Simulation summary

- the reactant complex of the gas-phase silylation GaF3 + SiH2Cl2 → Ga(SiHCl2)F2 + HF, singlet: PW6B95-D3(BJ)//ωB97X-D3(BJ) (remark: not checked against measurements) relative enthalpy at 298 K (vs. separated reactants) -54.5 kJ mol⁻¹
- the aqueous cleavage of the Si-C bond of Si(OH)3-CH2SiH3 (a cluster model of SiC or SiCO) by water, 3 further explicit waters, in pure water, an alternative to the lowest path found, dissociative path: PBE0-D3(BJ)/SMD//B3LYP-D4 (remark: this method missed its lab check) Gibbs free energy barrier at 25 °C (largest rise from the reactants or any preceding minimum) 186.5 kJ mol⁻¹
- InGaZnO4 (P2/m), vacancy-N pair (V_In–N_O), Ga and Zn arranged in rows, 0 charge state, total spin 1, indium site bonded to 6 O at 2.19 Å on average and oxygen site bonded to 1 Ga and 3 In at 2.15 Å on average, symmetry close to C1: r2SCAN on HSE06 geometries total gallium spin population 0.00 electrons, total indium spin population 0.08 electrons, total nitrogen spin population 0.85 electrons, total oxygen spin population 1.01 electrons, total zinc spin population 0.06 electrons
- amorphous Si3N4 with 4.3 NH2 and 4.3 NH per nm², O atom (in CO2; bonded to C, and to Si of the surface) of reacted CO2 (turned into CH2NO2 (with NH2 from the slab, on Si)), coverage 0.86 per nm²: r2SCAN ΔSCF on r2SCAN+rVV10 geometries (remark: not checked against measurements; one small patch, and a learned potential made the glass; the surface is metastable, as it has a lower form; other products may be lower) O 1s binding energy shift relative to O bonded to C in gas-phase CO2 -4.40 eV, O 1s CLS in the initial-state approximation, relative to O bonded to C in isolated CO2 molecules -2.04 eV, final-state relaxation contribution to the O 1s chemical shift from oxygen bonded to carbon in the free CO2 molecule -2.36 eV